Computed values

With PBEsol, we obtain for monoclinic BiSbS3 [C2, no. 5] a hole mass (harmonic mean over directions) of 0.621 m_e.
With r2SCAN+D3(BJ), we obtain for Hf2ZrTiO8 [I-4] a hole mass (harmonic mean over directions) of 1.670 m_e.
Calculations on monoclinic Li2ScYS4 [C2/m, no. 12] with PBE yield a hole mass (harmonic mean over directions) of 0.741 m_e.
Calculations on tetragonal ordered Mg2Sn0.25Si0.25Ge0.5 [I4/mmm, no. 139] with r2SCAN yield a hole mass (harmonic mean over directions) of 0.200 m_e.
Calculations on tetragonal ordered Ge0.1Si0.9 [I-4, no. 82] (on the lattice of SnSi9) with PBEsol yield a hole mass (harmonic mean over directions) of 0.198 m_e.
With PBE+U, we obtain for YAlO3 [P3m1] a hole mass (harmonic mean over directions) of 1.325 m_e.
Calculations on Li3PS4 [I-42m] (+2% uniaxial strain along [110]) with PBEsol (remark: doubtful) yield a hole mass (harmonic mean over directions) of 1.217 m_e.
Calculations on monoclinic ordered PbGeSe1.5Te0.5 [Pm, no. 6] with GLLB-SC yield a hole mass (harmonic mean over directions) of 0.257 m_e.
With PBE, we obtain for trigonal TiSiC2 [P3m1, no. 156] a hole mass (harmonic mean over directions) of 0.397 m_e.
Calculations on monoclinic ordered CdS0.25Se0.75 [Cm, no. 8] (+3% uniaxial strain along [010]) with PBEsol yield a hole mass (harmonic mean over directions) of 0.185 m_e, an energy relative to the unstrained cell of 3.187 meV/atom and a uniaxial stress, positive in tension of 1.298 GPa.
Calculations on MgSnZn2O4 [Cm] (+3% uniaxial strain along [001]) with rev-vdW-DF2 yield a hole mass (harmonic mean over directions) of 1.454 m_e, an energy relative to the unstrained cell of 2.065 meV/atom and a uniaxial stress, positive in tension of 1.811 GPa.
With PBE+D3(BJ), we obtain for SrSnS3 [Pnma] (+4.5% uniaxial strain along [100], other dimensions held) a hole mass (harmonic mean over directions) of 0.845 m_e, an energy relative to the unstrained cell of 10.25 meV/atom and a uniaxial stress, positive in tension of 2.916 GPa.
With PBE, we obtain for GeSiN2O [P21] (+2.25% biaxial strain in the (100) plane, other dimensions held) a hole mass (harmonic mean over directions) of 4.679 m_e and a mean in-plane stress, positive in tension of 5.833 GPa.
With revTPSS, we obtain for InGaAlN3 [Imm2] a hole mass (harmonic mean over directions) of 0.541 m_e.
With PBEsol, we obtain for trigonal ordered Sn0.25Si0.75O2 [P3m1, no. 156] a hole mass (harmonic mean over directions) of 2.146 m_e.
In the lab, unstrained SiC (phase not stated) shows a hole mass of 1 m_e (mean value). Calculations on 15R-silicon carbide (+0.75% shear strain between [0001] and [11-20]) with PBEsol yield a hole mass (harmonic mean over directions) of 0.615 m_e, an energy relative to the unstrained cell of 0.288 meV/atom and a shear stress of 1.188 GPa.
With r2SCAN, we obtain for Cs2TiCl6 [Fm-3m] (remark: doubtful) a hole mass (harmonic mean over directions) of 2.100 m_e.
Calculations on monoclinic GeSi2N4 [Pm, no. 6] (-1% biaxial strain in the (001) plane) with vdW-DF-cx (remark: doubtful) yield a hole mass (harmonic mean over directions) of 1.186 m_e.
Calculations on orthorhombic La2AlTaO7 [Cmmm, no. 65] with PBE (remark: doubtful) yield a hole mass (harmonic mean over directions) of 1.504 m_e.
With PBE, we obtain for monoclinic Tl2ZnZrS4 [C2/m, no. 12] (+3% biaxial strain in the (001) plane) a hole mass (harmonic mean over directions) of 0.645 m_e, an energy relative to the unstrained cell of 7.902 meV/atom and a mean in-plane stress, positive in tension of 1.645 GPa.
Calculations on monoclinic ordered In0.5Ga0.25Sc0.25N [Pm, no. 6] with r2SCAN yield a hole mass (harmonic mean over directions) of 0.443 m_e.
With PBE, we obtain for Ba3Hf2SnO9 [P4/mmm] (remark: doubtful) a hole mass (harmonic mean over directions) of 1.242 m_e.
With r2SCAN, we obtain for CsCl-type cesium auride [Pm-3m, no. 221] a hole mass (harmonic mean over directions) of 0.212 m_e.
With r2SCAN, we obtain for monoclinic PbGe3S4 [Cm, no. 8] a hole mass (harmonic mean over directions) of 0.327 m_e.